compound & symmetry & method & result \\
\hline
LaAu$_2$Zn$_5$ & Immm & r2SCAN meta-GGA & worst-axis ρ$_{0λ}$ 17.6 ×10⁻¹⁶ Ω m² \\
SrVN$_2$ & P2$_1$/c & r2SCAN shifted to the HSE06 gap & index of refraction along c at a wavelength of 589 nm 1.74; refractive index at 589 nm normal to the bc plane 3.12; refractive index along the b axis at 589 nm 3.83 \\